Calculations on the Mn_Cu + C_i defect complex in Cu (Fm-3m, #225) (108-site supercell, pair separation 1.86 Å, 4 common host neighbors, C coordinated by 5 Cu) with DFT (r2SCAN) yield a change in the relaxation volume on pairing of -1.4 Å³, a largest displacement of a host atom of 0.14 Å, a Bader charge of Mn of 0.76 e, a shortest Mn-Cu distance of 2.51 Å, a displacement of Mn off the lattice site of 0.10 Å and a Bader charge of C of -1.03 e.
With DFT (r2SCAN), we obtain for the Ru_Al + O_i defect complex in Al (Fm-3m, #225) (108-site supercell, pair separation 3.37 Å, 2 common host neighbors, O coordinated by 4 Al) a change in the relaxation volume on pairing of 0.4 Å³, a largest displacement of a host atom of 0.16 Å, a Bader charge of Ru of -3.33 e, a shortest Ru-Al distance of 2.73 Å, a displacement of Ru off the lattice site of 0.03 Å and a Bader charge of O of -1.86 e.